Simulation summary

compound  case  theory  combined contribution of all aluminum atoms to the net spin magnetisation [electrons]  combined contribution of all nitrogen atoms to the net spin magnetisation [electrons]  combined contribution of all titanium atoms to the net spin magnetisation [electrons]
w-aluminum nitride  Ti dopant on an Al site, charge q = -1, electron spin 1, symmetry ≈ C_3v  PBEsol on HSE06 geometries  0.29  0.29  1.42